Computed values

formula	system	method	remark	highest harmonic frequency from a partial Hessian of the defect atoms only [1/cm]	Bader charge on that F atom [e]
interstitial fluorine in amorphous indium gallium zinc oxide (In:Ga:Zn = 5:1:6)	charge -1, as a fluoride ion, with F bonded to Zn at 2.12 Å, In at 2.12 Å	DFT (r2SCAN)	a learned potential made the glass	390	-0.79